Computed values

Nd₁₁Rh₄Cd₉ (Cmmm), gap: HSE06
functional: an index that was given by hand
remark: with an index that was given by hand
mask's difference in best focus between two pitches: 14.8 nm
thickness for an optical density of 3 at 193 nm: 61 nm
contrast of the mask's dense lines: 93.0 %
film's refractive index n at 193 nm: 0.89
film's extinction coefficient k at 193 nm: 1.88